Computed values

At the PBE0-D3(BJ)//ωB97X-D3(BJ) level, RuF5 + SiH4 → Ru(SiH3)F4 + HF (silylation, gas phase) (remark: not checked against measurements; spin-contaminated; a species has a lower, rearranged form; a species is a high-lying doublet, not what would really form) shows a reaction enthalpy at 298 K of -112.0 kJ/mol.
At the rev-vdW-DF2//PBE0-D3(BJ) level, the gas-phase reaction SiI3OCH(CH2N(CH3)2)(CH3) → SiIOCH(CH2N(CH3)2)(CH3) + I2 (remark: not checked against measurements) shows a reaction enthalpy at 298 K of 189.5 kJ/mol.
According to ωB97M(2)//PBE0-D3(BJ), the gas-phase reaction ZnH(NHtBu) → Zn + tBuNH2 (remark: not checked against measurements) has a reaction enthalpy at 298 K of 9.4 kJ/mol.
At the PBE0-D3(BJ) level, the gas-phase reaction Ir(MeCp)(chd) → Ir(cyclo[CH2CHCHCHCHCH])(MeCp) + H (chd: 1,3-cyclohexadiene) (remark: not checked against measurements) shows a reaction enthalpy at 298 K of 361.0 kJ/mol and a reaction entropy at 298 K and 1 bar of 124 J/(mol K).